Simulation summary

* MgRuGa [I4mm]: HISS lowest ω_opt(Γ) (< 0 if imaginary) 166.2 cm^-1
* ZnTiF6 [C2/m]: PBEsol (remark: doubtful) c-axis lattice parameter 5.384 angstrom
* RhCu2Al [F-43m]: WC D(E) averaged from about 0.2 eV below to about 0.2 eV above EF 0.425 states/eV per atom, average band velocity magnitude at EF 6.669 10⁵ m/s
* ordered LiAl0.5Ga0.5I4 [C2], uniaxial ε_[001] = +1.5%, ε⊥ = 0: HSE06 calculated band gap 3.83 eV
* RuPd2Al3 [P4/mmm]: LDA+SOC D(E) averaged from about 0.4 eV below to about 0.4 eV above EF 0.312 states/eV per atom
* MgSnSe2 [R-3m], pressurized to 2 GPa: r2SCAN length of lattice vector a 4.016 angstrom, c-axis lattice parameter 40.06 angstrom, crystal density 5.359 g/cc, average distance from each atom to its closest neighbor 2.825 angstrom, average Se-site bond length (6 nearest neighbors) 2.860 angstrom
* PtPd [I4_1/amd]: PET-MAD-S 1.6 (machine-learned potential) volume per atom 15.1 Å³ per atom
* HfTiCN [I4_1md]: PBEsol formation energy per atom -1.44 eV per atom